r2SCAN meta-GGA gives CuAu8In2 (space group Immm) a volume per atom of 18.5 A^3/atom.
r²SCAN+U predicts that NaFe(SO4)F (space group C2/c) has a bandgap pressure coefficient α_P of 2.8 meV/GPa, a calculated hydrostatic deformation potential of the gap (dE_g/dlnV) of -0.18 eV, a calculated dE_g^dir/d ln V of -0.25 eV, a d ln μ/d ln V of the magnetic moment μ of 0.03 and a B of 62.5 GPa.
r2SCAN meta-GGA gives Ni₃AsS (space group Pmc2₁) a width of the hyperbolic region of 0.00 eV and a mean ε2 over 800–2500 nm (interband only, no Drude term) of 38.
r2SCAN meta-GGA gives InAsO3 (space group R3m) a K_0 of 89 GPa.
r2SCAN meta-GGA gives SmRu₂Ge₂ (space group I4/mmm) an unscreened Drude plasma frequency ħω_p of 4.45 eV, a minimum Drude plasma frequency over polarization directions of 3.74 eV, a first (lowest) plasmon energy of 15.26 eV, an α_s (opaque sample) of 50 %, a visible light transmittance of a 10 nm film of 30 % and a width of the hyperbolic region of 0.00 eV.
r2SCAN meta-GGA gives Cu₄Au₄Zn (space group I4/mmm) a small-sphere absorption in water over the 400–700 nm range of 28 μm²/μm³ and a small-sphere absorption in water over the 700–1350 nm range of 1.3 μm²/μm³.
r²SCAN+rVV10 shifted to the HSE06 gap predicts that C₁₆H₁₆CdO₁₀S (space group C2) has a n (λ = 589 nm, E at 10° to c) of 1.75, a b-axis refractive index at 589 nm of 1.75 and a refractive index n at 11° from [100] (λ = 589 nm) of 1.86.
r2SCAN meta-GGA predicts that CrCo5Pt6 (space group Immm) has a Cr spin moment magnitude (with SOC) of 2.98 μ_B, a Co spin moment magnitude (with SOC) of 2.17 μ_B, a Pt spin moment magnitude (with SOC) of 0.29 μ_B and a net spin moment μ_S from a spin-orbit calculation of 8.78 μB per formula unit.
r²SCAN shifted to the HSE06 gap predicts that Mg₃(BO₃)(OH)₃ (space group P6₃/m) has an absorption threshold for vertical transitions at α = 1 μm⁻¹ of 5.66 eV, a calculated onset energy in excess of the band gap E_g of 0.35 eV, an absorption threshold for vertical transitions at α = 10 μm⁻¹ of 5.93 eV, an optical absorption coefficient for vertical transitions at a wavelength of 589 nm of 0.00 per μm and a limiting efficiency of a 0.5-micrometre-thick solar cell based on the direct absorption spectrum of 0.0 %.
r2SCAN meta-GGA predicts that Hf5Al2C3 (space group R-3m) has an average Bader volume of Hf of 13.5 Å3, an average Bader volume of Al of 24.3 Å3 and an average Bader volume of C of 13.8 Å3.
r²SCAN+SOC gives C26H20N2S6 (space group P-1) a spin splitting ΔE_VB of 0.00 meV, a valence-band spin-splitting coefficient α of 0.00 eV Å, a spin-orbit-induced spin splitting in the conduction band of 0.00 meV and a spin-splitting coefficient α_CB of 0.00 eV Å.
r2SCAN meta-GGA predicts that Y7Co2Se2 (space group Imm2) has a 4d-projected electron count per Y site in the occupied bands of 2.1, an occupied Y 4d band center relative to the Fermi level of -1.67 eV, a 3d-projected electron count per Co site in the occupied bands of 7.8, an occupied Co 3d band center relative to the Fermi level of -1.93 eV, a 4p-projected electron count per Se site in the occupied bands of 4.7 and an occupied Se 4p band center relative to the Fermi level of -4.57 eV.